Calculated properties

Calculations on PH3 adsorbed on hydroxylated α-Al2O3(0001), with 15.3 bridging OH per nm² (coverage 0.73 per nm², intact) with RPA+rSE@PBEsol//r2SCAN+rVV10 (remark: not checked against measurements) yield an adsorbate binding energy Eb (more negative = stronger binding) of -0.29 eV. With rev-vdW-DF2, we obtain for GeH4 on H-precovered Ru(0001) at one monolayer, H in fcc hollows (undissociated, 0.99 molecules/nm²) (remark: not checked against measurements) an adsorbate binding energy Eb (more negative = stronger binding) of -0.20 eV.